[r²SCAN] Fe12Mo2Ti3Y (P-62m), (0001) surface plane: surface energy = 2.48 J m-2
[r²SCAN] Y2Ca3Sb4 (Pnma): volume = 29.9 Å^3/atom
[r²SCAN] CsClO4 (P4/ncc): ΔHf = -0.73 eV atom⁻¹; vs experimental value: CsClO4 (orthorhombic, Pnma): formation enthalpy -103.86 kcal/mol (298 K)
[r²SCAN] Zn3Mn2V5 (P6/mmm): volume = 14.2 Å^3/atom
[r²SCAN] Al3Ni5CoMn (R3m): net magnetization = 0.63 Bohr magnetons per atom
[r²SCAN+rVV10] SnS3 (P3121): D_calc = 2.58 g cm⁻³, energy relative to competing phases = 218 meV atom⁻¹, cohesion energy = 3.35 eV atom⁻¹
[r²SCAN] IrPdLa2O6 (C2/m): net magnetization = 0.00 Bohr magnetons per atom
[r²SCAN] Co4WTaB2 (Amm2): volume = 10.5 Å^3/atom
[r²SCAN+U] Ni3ZnO4 (Pm-3m): maximum on-site magnetic moment = 1.66 μ_B, net magnetization = 0.00 T, ferromagnetic stabilization energy relative to the lowest competing magnetic order = -111 meV per magnetic atom
[HSE06 fit to orders] MnCuNaSe2 (P3m1), transition: Néel: HSE06 Weiss constant from a fit to ordered spin states = -420 K
[r²SCANh] FeSrN2 (P21): net magnetization = 0.25 Bohr magnetons per atom
[r²SCAN] MgBa2C6O6N6 (R-3): D_calc = 3.83 g cm⁻³, energy relative to competing phases = 2 meV atom⁻¹, cohesion energy = 5.95 eV atom⁻¹
[r²SCAN] CrHfP (Pnma): D_calc = 9.75 g cm⁻³, energy relative to competing phases = 11 meV atom⁻¹, cohesion energy = 5.36 eV atom⁻¹, N(EF) = 0.25 per eV per atom
[r²SCAN] Sn2MnHf (Cm) (remark: the magnetic order is undecided): net magnetization = 0.84 Bohr magnetons per atom
[r²SCAN+rVV10] SnIn2CdAs4 (I-4), (102) surface plane: surface energy = 0.69 J m-2
[r²SCAN] Rh4O3 (P321): volume = 11.6 Å^3/atom